Calculated properties

L12 Ag<sub>3</sub>Au was studied in PET-MAD-S 1.6 (machine-learned potential), where its enthalpy of formation equals 0.0 eV per atom.